Calculations on IrF2* on Ir(111) with rev-vdW-DF2 yield a q_ads (Bader) of -0.25 e, a work function shift on adsorption at 1 adsorbate per 1.03 nm² of 0.92 eV and an ω_max of the adsorbate (harmonic) of 588 cm-1.
With r2SCAN+rVV10//rev-vdW-DF2, we obtain for the dissociation of adsorbed RuO4 into adsorbed RuO3 and O on Ru(10-11) (remark: this method puts whole depositions too far uphill) a reaction energy at infinite separation of the adsorbed species of -0.62 eV.
Calculations on polar orthorhombic (Pca21) HfO2 with In on 12.5% of the cation sites and Nb on 12.5% of the cation sites (zero external stress, single Hf24In4Nb4O64 SQS cell, lowest-lying free (unconstrained) switching path found, 32-f.u. cell) with DFT (PBEsol) (remark: not checked against measurements; the saddle is unconfirmed) yield a barrier height for polarization switching of 47.6 meV per formula unit.
Calculations on the etch reaction 1/2 Al2O3(s) + 3 Hacnac(g) → Al(acnac)3(g) + 1.5 H2O(g) (acnac = 4-iminopent-2-en-2-olate) of Al2O3 bulk (R-3c) with RPBE//r2SCAN+rVV10 (remark: only r2SCAN+rVV10 has a lab check's verdict) yield a ΔE_overall per atom removed of 0.41 eV.
With HSE06 (partly with r2SCAN force constants) + T-matrix and Boltzmann transport, we obtain for Er on Si's site in diamond cubic Si (Fd-3m) (charge -1, Er relaxed off the site, no free-carrier scattering, 1e20 defects/cm³) (remark: the same calculation in r2SCAN missed its lab check on dopants that give free carriers; from a small supercell, whose images affect the defect strongly; rough, as an atom is too loosely held to be harmonic) an average phonon-defect scattering rate at 1 THz of 580 ns⁻¹, an average phonon-defect scattering rate at 1.5 THz of 13 ns⁻¹, an average phonon-defect scattering rate at 2 THz of 190 ns⁻¹, an average phonon-defect scattering rate at 3 THz of 100 ns⁻¹, an average phonon-defect scattering rate at 4 THz of 180 ns⁻¹ and an average phonon-defect scattering rate at 6 THz of 170 ns⁻¹.
Calculations on gaseous BMe2(NEt2) (name: (diethylamino)dimethylborane) with binary-encounter-Bethe (BEB) theory on Hartree-Fock orbitals with an ωB97M-V threshold (remark: not checked against measurements) yield a k_ion (Maxwellian electrons, k_BT = 2 eV) of 3.8e-16 m³/s, a k_ion (Maxwellian electrons, k_BT = 3 eV) of 3.2e-15 m³/s, a k_ion (Maxwellian electrons, k_BT = 5 eV) of 2.3e-14 m³/s and a k_ion (Maxwellian electrons, k_BT = 10 eV) of 1.3e-13 m³/s.
Calculations on cubic GaAs (gallium arsenide) (F-43m) ((111) equi-biaxial tensile straining with free Poisson relaxation perpendicular to the plane) with r2SCAN meta-GGA yield an in-plane normal stress component parallel to [1-10] at the stress maximum (positive if tensile) of 12.9 GPa, an in-plane normal stress perpendicular to [1-10] at maximum stress (tension positive) of 12.9 GPa, a shortest interatomic distance d(Ga–As) at the highest stress for pairs that were neighbours before straining of 2.44 Å and a longest Ga-As distance at maximum stress among pairs that are neighbours in the undeformed lattice of 2.85 Å.
With ωB97M-V/SMD//B3LYP-D4, we obtain for the first intermediate in the aqueous cleavage of the Ge-O bond of GeCl3-OGeH3 (a cluster model of GeO2) by water (3 further explicit waters, in pure water, associative path; at this point: adduct) a Wiberg bond index of the Ge–O bond to the leaving group of 0.76, an IAO partial charge of the central Ge of 1.26 e and a partial charge on the leaving oxygen from intrinsic atomic orbital analysis of -0.90 e.
With r2SCAN on HSE06 geometries, we obtain for substitutional copper on the silicon site (CuSi) in alpha-quartz silica (P3221) (charge +1, spin 2, about C2 symmetry, nucleus: O with 2 Si at 1.59 to 1.63 Å, 4.29 Å from the atom with the most spin, mean of 2 alike) (remark: a lower, rearranged state exists; in a test radical the isotropic part was over 25% off the all-electron value) a ¹⁷O isotropic hyperfine coupling constant of -1.31 MHz and a ¹⁷O dipolar hyperfine coupling T (A∥ = a_iso + 2T) of -2.67 MHz.
Calculations on the aqueous equilibrium [AsO2(OH)2]⁻ ⇌ [AsO3(OH)]²⁻ + H⁺ with ωB97M-V/SMD//B3LYP-D4 with no outer waters and a literature proton hydration energy (remark: this method missed its lab check; the method's mean absolute error on like measurements is 4.1 log units) yield a pKa value at 25 °C of 12.2 and a standard Gibbs energy of reaction (Δ_rG°) at 25 °C of 69.6 kJ/mol.
Calculations on an O atom (bonded to 1 In and 2 Ga at 1.87 to 2.27 Å) in amorphous InGaZnO4 (cooled at 270 K/ps) (defect-free, quenched sample 2) with r2SCAN with semicore states (remark: such values missed their lab check; a learned potential made the glass) yield an oxygen-17 quadrupolar coupling C_Q of 3.59 MHz.
With PBE0-D3(BJ)//ωB97X-D3(BJ), we obtain for the gas-phase dissociation InMe(NHtBu) → InMe + NHtBu (remark: not checked against measurements) a bond cleavage energy at 0 K of 1.35 eV.
Calculations on the recoil ejection of Cl from the surface of hydroxylated monoclinic HfO2(-111), with 2.3 terminal OH and 2.3 bridging OH per nm², then modified (OH replaced by Cl: 3.1 per nm²) (kick along the outward normal to the Cl atom, which has 2 Cl-Hf bonds to the surface and lies 0.28 Å below the highest atom, 1.31 nm² cell at 0 K, one trajectory after a recoil of 6.889 eV) with r2SCAN molecular dynamics (remark: the fragment may still share charge with the slab where its flight was stopped) yield an atomic-sphere-projected spin magnetic moment of the chlorine at 8.75 fs into the trajectory of 0.00 μB, an atomic-sphere-projected spin magnetic moment of the chlorine at 17.75 fs into the trajectory of 0.00 μB, an atomic-sphere-projected spin magnetic moment of the chlorine at 28.25 fs into the trajectory of 0.00 μB, an atomic-sphere-projected spin magnetic moment of the chlorine at 38.75 fs into the trajectory of 0.00 μB, an atomic-sphere-projected spin magnetic moment of the chlorine at 52.25 fs into the trajectory of 0.00 μB and an atomic-sphere-projected spin magnetic moment of the chlorine at 65.75 fs into the trajectory of 0.00 μB.
Calculations on the uptake of one C2H5NO2 molecule by [NbO(OH)3(H2O)2](aq) to produce [NbO(C2H4NO2)(OH)2(H2O)](aq) with loss of 2 H2O (ligand, in any protonation state: glycinate) with ωB97M-V/SMD//B3LYP-D4 with 12 explicit outer waters plus a DLPNO-CCSD(T) correction found without them (remark: not checked against measurements, and ωB97M-V/SMD's mean absolute error on binding constants is 1.8 log units) yield a log_10 K (25 °C) of 1.5.
Calculations on loss of a C atom from CCCCC* to the Mo(321) surface, leaving CCCC* + C* with optB88-vdW//rev-vdW-DF2 (remark: the same calculation in rev-vdW-DF2 missed its lab check) yield an E_TS − E_IS, with the adsorbed reactant as initial state of 0.73 eV.
Calculations on wurtzite AlN with Sc on 41.7% of the cation sites ((0001) film at +1% biaxial strain, one quasi-random Al28Sc20N48 cell, uniform polarization reversal through the layered hexagonal structure) with r2SCAN+rVV10 yield a P_sp (half the switching charge along c) of 93.4 μC/cm², a mean displacement of the anion sublattice relative to the cation sublattice of 0.889 Å and an effective charge of an anion over its travel of -3.10 e.
With HSE06 ΔSCF on r2SCAN+rVV10 geometries, we obtain for a C atom (in CH3; bonded to 3 H, and to Si of the surface) of reacted SiMe3(NMe2) (split into C4H11NSi (on N and Si), H (on N) and CH3 (on Si)) on bare β-Si3N4(0001) (coverage 0.67 per nm²) (remark: not checked against measurements; the surface is metastable, as it has a lower form; other products may be lower) a XPS chemical shift of C 1s with respect to C bonded to 3 H and one Si in gaseous (dimethylamino)trimethylsilane of -0.51 eV.
With HSE06 on r2SCAN+rVV10 geometries, we obtain for a free-standing (001) film of 3 cation layers cut from polar orthorhombic (Pca21) Hf0.5Zr0.5O2 (polar axis c, Hf and Zr in alternate planes, with 1 × (OH⁻ added on the positive face and H⁺ added on the negative face) per 26 Å² cell) (remark: not checked against measurements; sensitive to the arrangement of H; the k-mesh can miss a band edge) an ionization energy at the positive polar face of 6.92 eV, an ionization potential of the negatively polarized surface of 7.23 eV, an electron affinity E_vac − E_C on the side with positive bound polarization charge of 2.17 eV, an electron affinity of the negative polar surface of 2.48 eV and a calculated bandgap energy (counting any surface states) of 4.75 eV.
With r2SCAN meta-GGA, we obtain for a Zn atom (bonded to 4 O; 3.23 Å from the defect) at interstitial H (charge -1; as a hydroxyl; nearest metals Zn at 2.3 Å, Zn at 2.4 Å, In at 2.7 Å, Zn at 2.7 Å and Zn at 2.8 Å) in amorphous InZnO_x (In/Zn = 1/3) (remark: such values missed their lab check; a learned potential made the glass; it may ionize in a larger cell; metals trap two of the electrons, and in HSE06 such forms are almost never as stable as charge +1) a ⁶⁷Zn C_Q of 18.1 MHz and a quadrupolar asymmetry parameter η_Q of 0.73.
Calculations on the gas-phase reaction BiF2 → BiF + F with CCSD(T)//PBE0-D3(BJ) (remark: not checked against measurements; spin-orbit coupling is treated only roughly) yield a bond dissociation enthalpy at 298 K of 355.5 kJ/mol.
With HSE06 on r2SCAN geometries, we obtain for Ge on Ga's site at the threading screw (c-type) dislocation in GaN (P63mc) (Burgers vector [0001], line along [0001], lowest core structure found, one defect per 10.4 Å of line) (remark: the same calculation in r2SCAN missed its lab check in Si) a binding energy to the dislocation in charge state +1 (positive = attractive) of 0.80 eV.
Calculations on atomic H adsorbed on Co/Si-terminated CoSi(100) precovered with 20.5 Co per nm² (supercell area of 1.17 nm²) with rev-vdW-DF2 yield a shortest H–Co bond length between adsorbate and surface of 1.71 Å.
Calculations on a C atom (bonded to H, O and 2 C) of intact adsorbed iPrOH on (001)-oriented anatase TiO2 after surface hydroxylation (4.7 × 10¹⁴ terminal OH groups/cm²) (adsorption density 0.78 nm⁻²) with r2SCAN on r2SCAN+rVV10 geometries (remark: the real surface's full reconstruction is left out) yield a net Bader charge of the carbon atom in the ground state of 0.52 e, a QTAIM charge of C in the presence of the core hole, including the hole's charge of -0.62 e and an increase in the adsorbate's Bader electron population with the core hole (an overestimate of the charge transfer) of 0.12.
Calculations on Mn on Y's site in cubic Y2O3 (in its lowest form at each charge) with HSE06 hybrid DFT (remark: not checked against measurements) yield an acceptor ionization energy (0/−) of 2.75 eV, a pressure coefficient of ε(0/-1) − E_V of 52 meV/GPa and a pressure coefficient of the (0/-1) transition level relative to the conduction band, as depth below the CBM of -23 meV/GPa.